First-principles data

Within DFT-r2SCAN, dissolved Y in Ni2Si [Pnma] (rich limits set by the pure elements or spontaneous vacancies, ignoring other compounds) (remark: this method missed its lab check; this route is in doubt) is found to have an equilibrium activation energy of diffusion by Ni vacancies, from its most stable site (Ni-rich) of 3.80 eV and an equilibrium activation energy of diffusion by Ni vacancies, from its most stable site (Si-rich) of 1.44 eV.
Ir impurity in Ni3Si [Pm-3m] (element-rich limits at μi = μi(pure element) or where a vacancy formation energy reaches zero, other compounds neglected) was studied in RPBE on r2SCAN geometries (remark: the same calculation in r2SCAN missed its lab check), where its equilibrium activation energy of diffusion by Ni vacancies, from its most stable site (Ni-rich) equals 2.49 eV and its equilibrium activation energy of diffusion by Ni vacancies, from its most stable site (Si-rich) equals 1.92 eV.